Simulation summary

crystal  space group  system  functional  remark  WF [eV]
BaPtAl2  Cmcm  (001) slab, 14.6 Å slab  r2SCAN+SOC  -  3.4
LaPtAl  Pnma  (001) slab, 3.9 Å slab  hybrid DFT (HSE06)  -  2.3
CoPt3  Pm-3m  (111) surface, 4.4 Å film  optB86b-vdW  -  5.7
MgTiIrAl  F-43m  (110) slab, 8.8 Å slab  r2SCAN+SOC  -  4.0
Ti2VSi2  P4/mbm  (100) slab, 9.6 Å slab  vdW-DF2  doubtful  4.4
TiTaSb  I4/mmm  (100) slab, 8.0 Å slab  HISS  -  4.2
Y2ScZn  P4mm  (110) slab, 12.1 Å slab  WC  -  2.4
SnGeTe3  -  2D slab  DFT (PBEsol)  -  4.9
BaPtZn3  I4mm  (100) slab, 4.4 Å slab  DFT (r2SCAN)  doubtful: the cells may differ in a second way, such as a distortion that only some of them made, so their differences needn't come from the stated change  2.7
MgSc2Hf  P4/mmm  (110) slab, 11.3 Å slab  DFT (PBEsol)  -  3.5
Cr3Mn4  I4/mmm  (001) surface, 9.7 Å film  hybrid DFT (HSE06)  -  4.2
TaRh  -  (001) slab, thickness ≈ 11 Å, indexed as {0001} in the underlying hexagonal cell, Cu substituted for the outermost Rh  DFT (PBEsol)  -  4.6